Compound, System, Theory, Remark, ⁹⁹Tc quadrupole coupling χ = eQV_zz/h [MHz]
MgO, "technetium-for-magnesium substitution, charge 0, spin 1/2, about D4h symmetry, nucleus: Tc with 6 O at 2.15 to 2.21 Å, part of the defect and with the most spin", r2SCAN on HSE06 geometries, not checked against measurements, 44.5